Simulation summary

Crystal & Space group & Case & measured & Theory & Remark & Work function [eV] \\
\hline
RuRhAlSi & F$\bar{4}$3m & (110) facet, 4.2 Å film & - & r2SCAN & - & 4.8 \\
MgZnIn & - & (11-20) film, about 9 Å thick, with Sn for the outermost In & - & PBEsol & - & 4.2 \\
LaAuAs & - & film with its surfaces parallel to the (11$\bar{2}$0) planes, about 9 Å thick (on the ordered crystal's own axes), with Ag for the outermost Au & - & WC & - & 3.5 \\
Zn2InAl2 & - & (100) film, about 10 Å thick (on the ordered crystal's own axes), with Mg for the outermost In & - & AM05 & - & 4.0 \\
WMo$_{2}$Ge$_{4}$Si$_{2}$ & Fmm2 & (100) facet, 9.2 Å film & - & LDA & - & 4.6 \\
Mn$_{3}$Ga & - & film with its surfaces parallel to the (10$\bar{1}$0) planes, about 9 Å thick, with Al for the outermost Ga & - & PBEsol & doubtful & 4.6 \\
Zr$_{3}$PtCu$_{2}$Al$_{3}$ & P$\bar{6}$2m & (10$\bar{1}$0) facet, 17.0 Å film & - & HSE12s & - & 3.2 \\
Fe$_{4}$Pt$_{3}$Pd$_{2}$ & C2/m & (001) facet, 7.7 Å film & - & HSE06 & - & 4.7 \\
AgCu$_{6}$ & R$\bar{3}$ & (11$\bar{2}$0) facet, 3.4 Å film & - & PBEsol & - & 4.7 \\
BaGaAl & P$\bar{6}$m2 & (11$\bar{2}$0) facet, 13.3 Å film & - & r²SCAN+D3(BJ)-ATM & - & 3.2 \\
fluorite-type nickel disilicide & - & (311) facet, 19.5 Å film & NiSi2 (Fm-3m): work function = 5.03 eV & optPBE-vdW & - & 5.0 \\
Ir$_{3}$Rh & - & film with its surfaces parallel to the (111) planes, about 9 Å thick, with Fe for the outermost Rh & - & r2SCAN & doubtful & 5.4 \\
MnAlSi & Pnma & (010) facet, 9.1 Å film & - & r2SCAN & doubtful & 4.4 \\
Sc$_{2}$SbTe & P6$_{3}$/mmc & (11$\bar{2}$0) facet, 4.1 Å film & - & r2SCAN & - & 4.3 \\
LaRhIn$_{2}$ & Cmcm & (001) facet, 7.9 Å film & - & optB88-vdW & - & 4.0 \\
VMnGa & I4mm & (100) facet, 11.8 Å film & - & PBEsol & doubtful & 4.0 \\
Cu$_{2}$SiS$_{3}$ & - & film with its surfaces parallel to the (010) planes, about 11 Å thick (on the ordered crystal's own axes), with Te for the outermost S & - & PBEsol & - & 3.7 \\
HfNb$_{2}$N & P4/nmm & (100) facet, 8.1 Å film & - & HSE06 & - & 3.3 \\
Pd$_{4}$CuIn & C2/m & (100) facet, 12.5 Å film & - & LDA & - & 4.7 \\
VRhAs & - & film with its surfaces parallel to the (100) planes, about 12 Å thick & - & PBEsol & doubtful & 4.1 \\
Ca$_{2}$Pd$_{6}$Sn & P$\bar{3}$m1 & (0001) facet, 17.9 Å film & - & HSE06 & doubtful & 4.5 \\
LaYAgAl & P4mm & (110) facet, 10.1 Å film & - & HSE06 & - & 3.1 \\
Sc$_{6}$ZnSe$_{5}$ & C2/m & (010) facet, 5.7 Å film & - & HSE06 & - & 3.0 \\
SrNi4In2 & I4/mcm & (101) surface, 5.5 Å film & - & PBEsol & - & 3.5 \\